First-principles data

compound; symmetry; case; theory; result
tetragonal TaPd8; I4/mmm, tetragonal; (100) facet, 16.5 Å slab; HSE06; calculated band gap E_g 0.00 eV
beta-GaS; -; tellurium dopant on a sulfur site (Te_S), 1/16 substitution; r2SCAN+D3(BJ); "a 3.608 Å; avg. dopant–NN distance (3 neighbors) 2.587 Å"
cubic TbRuGa3; Pm-3m, cubic; neutral oxygen in an interstitial position (O_i), supercell size: 30 atoms, reference: pure elements; PBEsol; ΔE_f -2.49 eV
rhombohedral Ba2PtNi; R3m, rhombohedral; neutral vacancy on the barium sublattice (V_Ba) (site 2 of 2), simulation box of 28 atoms; r2SCAN; "near-Fermi-level density of states (DOS, window half-width ≈ 0.4 eV) 0.657 states/eV per atom; spin polarisation near the Fermi level -4.00 %; total magnetization of the cell 2.488 μB; largest atomic spin magnetic moment 0.468 μB"